When in-plane Ge diffusion at the Cu(111)/TiN(111) coincidence interface (N-terminated TiN) (4:3 lattice match, 30° rotation, strains of -2.4% and -2.4% in TiN) is calculated with r2SCAN (remark: this method missed its lab check; an idealized interface), the E_m of the substitutional Ge–Cu vacancy pair along [-101] is 1.15 eV and the E_m of the substitutional Ge–Cu vacancy pair along [1-21] is 1.15 eV.